{"compound": "an O vacancy near the interface of amorphous La2O3 on amorphous SiO2", "system": "6.1 Å into the amorphous La2O3 from interface 1", "method": "HISS", "remark": "one site in one model; the glass itself may hold the carrier; includes a wider rearrangement of the stack; the same calculation in HSE06 missed its lab check", "transition level above valence band of amorphous La2O3 (+1/0) [eV]": 4.43, "transition level above valence band of amorphous La2O3 (+1/-1) [eV]": 4.45, "transition level above valence band of amorphous La2O3 (0/-1) [eV]": 4.46}